A neutral B-site vacancy (site 2 of 2) in NpB₆ [#123] (B-rich case, periodic cell with 28 atoms) was studied in MACE-MPA-0 (machine-learned potential), where its defect formation energy equals 1.44 eV. Within PET-MAD-S 1.6 (machine-learned potential), Ta₂NbVW₂Mo₂ [#63] is found to have a bulk modulus of 179 GPa. Within BEEF-vdW, a sheet of Pd5SnSe2 [I4/mmm] (1 layer) is found to have a work function of 5.17 eV. Within DFT-r2SCAN, α-Zn₃BPO₇ (remark: doubtful) is found to have a hole mass (harmonic mean over directions) of 1.748 m_e. A neutral Ni-site vacancy (site 5 of 6) in Pt₂Ni₆Ge₃Si₅ [#6] (vs. pure elements, 32 atoms/cell) was studied in DFT-PBEsol, where its defect formation energy equals 1.69 eV. The (110) surface of WMo2Cr [P4mm] (6.5 Å film) was studied in PET-OMat-S (machine-learned potential), where its surface energy equals 2.93 J/m². Within PET-OMat-S (machine-learned potential), a neutral Si-site vacancy (site 3 of 4) in Si₇C₃ [#119] (C-rich case, periodic cell with 50 atoms) is found to have a defect formation energy of -2.80 eV. Within r²SCAN+D3(BJ), P incorporated on the N sublattice (next to 1 Ge and 3 Sc) in Sc₆ZnGeN₈ [#111] (1 of 16 replaced) is found to have a calculated widest gap near the Fermi level of 2.082 eV and a calculated gap between filled and empty levels of 2.082 eV. FeCo4Ni3B4 [Amm2] was studied in DFT-PBEsol (remark: doubtful), where its density of states within about 0.4 eV of the Fermi level equals 0.889 states/eV per atom, its spin polarisation near the Fermi level equals -18.55 % and its largest spin moment on one atom equals 1.968 μB. Within DFT-r2SCAN, MnAgIn₂S₄ [#121] is found to have a net moment of 0.54 μB per atom. YWN₃ (010) [#26] (17.7 Å thick film) was studied in TASK, where its ionization potential equals 4.77 eV. Within DFT-HSE06, La₂Pd₆B (0001) [#164] (5.3 Å thick film) (remark: doubtful) is found to have a work function of 3.46 eV.